First-principles data

formula; symmetry; theory; remark; net spin moment [Bohr magnetons per atom]
Be8Co2MgSi; #160; r²SCAN; -; 0.00
TiCdN2; #141; r²SCAN; -; 0.00
Ru3AlSb4; R-3m; r²SCAN+rVV10; -; 0.00
Ca8CoBi3N3; P4/mmm; r²SCAN+rVV10; the magnetic order is undecided; 0.00
Co2Pd3; I4/mmm; r²SCAN; -; 1.03
NbAuSbTe4; #14; r²SCAN+rVV10; -; 0.00
MgSb4Te4; #166; r²SCAN+rVV10; -; 0.00
Hf3N; #10; r²SCAN; -; 0.00
AuTi2Mg; #4; r²SCAN; -; 0.01
IrCu2Ag; P-3; r²SCAN; -; 0.00
Mn8Si; R-3; r²SCAN; -; 0.00
Sn5Be4As4; #216; r²SCAN; -; 0.00
Al2Be15Fe2; #166; r²SCAN; -; 0.00
Zn2Mn3Ge5; #143; r²SCAN; -; 0.88
Cu2PdSb2; #11; r²SCAN+rVV10; -; 0.00
Os3TaZr3Si2; #189; r²SCAN; -; 0.00
Pd2NpSb; #11; r²SCAN+rVV10; the magnetic order is undecided; 0.00
MnP-type VAs; -; GGA-PBEsol; -; 0.00
MoCoNi2O6; #9; r²SCAN+U; -; 0.00
Ag2Cr5V3; #129; r²SCAN; the magnetic order is undecided; 0.06
ZrScAg3Te5; #11; r²SCAN; -; 0.00
NiMnP; #189; r²SCAN; -; 0.00
MoGaTe2; #65; r²SCAN+rVV10; -; 0.00
Cu2ZnMnIn2O6; Pc; r²SCAN+U; -; 0.00
SrCrSnAs2; R-3m; r²SCAN+rVV10; the magnetic order is undecided; 0.80
MoBaS3; #150; r²SCAN; -; 0.00
SnMgLa2Te6; #194; r²SCAN+rVV10; -; 0.00
Ca5GeP2; C2/c; r²SCAN; -; 0.00
WTa2O7; #4; r²SCAN+rVV10; -; 0.00
CuHf2O5; P21; r²SCAN; -; 0.00
Sc2WC2; C2/c; r²SCAN; -; 0.00
GeReTeS2; #14; vdW-DF-cx; -; 0.00